{"formula": "Mn2IrRh2PtAl2", "sg": "I-4, #82", "xc": "HSE", "electronic DOS in a window of about ±0.4 eV centered on the Fermi energy [states/eV per atom]": 0.139, "spin polarization near the Fermi level [%]": 19.28, "maximum local spin moment [Bohr magnetons]": 4.180}